monoclinic AuBaSbTe3 [No. 11] by r2SCAN+rVV10 -> Vzz at the Ba nucleus 3.43 ×10²¹ V/m², barium electric field gradient (EFG) asymmetry parameter 1, Ba quadrupolar coupling magnitude 19.6 MHz, frequency of the uppermost Ba NQR line 11.3 MHz, Vzz at the Sb nucleus -6.53 ×10²¹ V/m², antimony electric field gradient (EFG) asymmetry parameter 0.03
triclinic bismuth triazide [No. 2] by r2SCAN+rVV10 -> Vzz at the Bi nucleus -18.1 ×10²¹ V/m², bismuth electric field gradient (EFG) asymmetry parameter 0.73, Bi quadrupolar coupling magnitude 184 MHz, frequency of the uppermost Bi NQR line 29.4 MHz
K2TlTiBr6 [P-1] by r2SCAN+U+rVV10 -> Vzz at the Ti nucleus 8.29 ×10²¹ V/m², titanium electric field gradient (EFG) asymmetry parameter 0.28, Ti quadrupolar coupling magnitude 49.5 MHz, frequency of the uppermost Ti NQR line 10.5 MHz
hexagonal Ge2Mn3SiZr3 [No. 189] by r2SCAN -> Vzz at the Si nucleus -0.66 ×10²¹ V/m², silicon electric field gradient (EFG) asymmetry parameter 0.00
monoclinic La4N2SeTe2 [No. 12] by r2SCAN+rVV10 -> Vzz at the N nucleus -1.45 ×10²¹ V/m², nitrogen electric field gradient (EFG) asymmetry parameter 0.29, N quadrupolar coupling magnitude 0.717 MHz, frequency of the uppermost N NQR line 0.589 MHz, Vzz at the Te nucleus -1.14 ×10²¹ V/m², tellurium electric field gradient (EFG) asymmetry parameter 0.20
NH4V3O7 [P-1] by r2SCAN+U+rVV10 -> Vzz at the N nucleus -0.42 ×10²¹ V/m², nitrogen electric field gradient (EFG) asymmetry parameter 0.36, N quadrupolar coupling magnitude 0.206 MHz, frequency of the uppermost N NQR line 0.173 MHz
orthorhombic BiFe2CmO6 [No. 26] by r2SCAN+U -> Vzz at the Bi nucleus -15.7 ×10²¹ V/m², bismuth electric field gradient (EFG) asymmetry parameter 0.05, Bi quadrupolar coupling magnitude 160 MHz, frequency of the uppermost Bi NQR line 26.7 MHz, Vzz at the Fe nucleus 0.58 ×10²¹ V/m², iron electric field gradient (EFG) asymmetry parameter 0.75
Hf3NbN [Pm-3m] by r2SCAN -> Vzz at the Hf nucleus -25.0 ×10²¹ V/m², hafnium electric field gradient (EFG) asymmetry parameter 0.00, Hf quadrupolar coupling magnitude 2037 MHz, frequency of the uppermost Hf NQR line 436 MHz, Vzz at the Nb nucleus 0.00 ×10²¹ V/m², Vzz at the N nucleus 0.00 ×10²¹ V/m²
tetragonal GaMg2Y [No. 123] by r2SCAN -> Vzz at the Y nucleus 4.26 ×10²¹ V/m², yttrium electric field gradient (EFG) asymmetry parameter 0.00, Vzz at the Mg nucleus 0.96 ×10²¹ V/m², magnesium electric field gradient (EFG) asymmetry parameter 0.48, Mg quadrupolar coupling magnitude 4.64 MHz, frequency of the uppermost Mg NQR line 1.33 MHz
CaMnOS [P63mc] by r2SCAN -> Vzz at the S nucleus -0.35 ×10²¹ V/m², sulfur electric field gradient (EFG) asymmetry parameter 0.48, S quadrupolar coupling magnitude 0.589 MHz, frequency of the uppermost S NQR line 0.306 MHz
Tl2Ag2US4 [C2/m] by r2SCAN -> Vzz at the Tl nucleus 5.51 ×10²¹ V/m², thallium electric field gradient (EFG) asymmetry parameter 0.89, Vzz at the Ag nucleus 1.76 ×10²¹ V/m², silver electric field gradient (EFG) asymmetry parameter 0.17
SrLaI4 [C2/c] by r2SCAN+rVV10 -> Vzz at the Sr nucleus -1.93 ×10²¹ V/m², strontium electric field gradient (EFG) asymmetry parameter 0.57, Sr quadrupolar coupling magnitude 14.2 MHz, frequency of the uppermost Sr NQR line 2.30 MHz, Vzz at the La nucleus -8.58 ×10²¹ V/m², lanthanum electric field gradient (EFG) asymmetry parameter 0.49